- TaN (tantalum(III) nitride), (11-20) surface slab, approximately 7 Å thick: DFT (PBEsol) electronic density of states near the Fermi level (within about 0.2 eV) 0.536 states/eV per atom
- W3Mo4 (space group C2/m), (110) surface, 8.6 Å film: optB88-vdW electronic density of states near the Fermi level (within about 0.2 eV) 0.888 states/eV per atom
- SnGeO4 (space group P21/c), (001)-oriented surface, 7.4 Å thin film: RPBE (remark: doubtful: it includes the strain energy of another functional's geometry) surface energy per unit area 1.15 J/m^2
- Pt2Pd2GeSn (space group Pmmm), In_Pd defect, doped with 12.5% indium: r2SCAN meta-GGA a 4.105 Å, unit-cell edge length b 3.812 Å, c 7.005 Å, mean distance between the dopant and its 9 nearest neighbours 2.804 Å, change in average atomic volume 1.880 %
- GaAlO3, (0001) surface slab, thickness ≈ 9 Å, Bi substituted for the outermost Ga: DFT (PBE) average nearest-neighbor distance 1.915 Å, thickness t measured between outermost atomic centres 8.694 Å, nearest-neighbor distance between a substituted site and the rest of the film 2.084 Å
- SrCaBr4 (space group R-3m), (11-20)-oriented surface, 10.4 Å thin film: DFT-LDA electron affinity χ 1.76 eV
- WTiN2 (space group P-3m1): DFT (PBEsol) a 2.827 Å, c 5.589 Å
- Ba2SeSO6 (space group Pm): DFT (PBEsol) static ε_r 9.7
- LiAuSn2 (space group P-3m1), (10-10)-oriented surface, 7.5 Å thin film: DFT (PBEsol) average nearest-neighbor distance 2.690 Å, z_max − z_min of the slab's atomic positions 5.964 Å, shortest interatomic distance 2.663 Å
- Au3Ag (space group R-3m), V_Au^{0} defect (site 4 of 4), 32 atoms per supercell: DFT (PBEsol) (remark: doubtful) electronic density of states near the Fermi level (within about 0.4 eV) 0.344 states/eV per atom
- InLiO (space group P4/mmm), N_O defect, site fraction 1/8: vdW-DF-cx energy of substitution 4.10 eV
- NiFe (space group R-3m), V_Ni^{0} defect, 32 atoms per supercell: DFT-LDA electronic density of states near the Fermi level (within about 0.4 eV) 1.310 states/eV per atom, DOS spin polarization near E_F -24.39 %, M_tot per cell 46.38 μ_B, maximum local spin moment 2.292 μ_B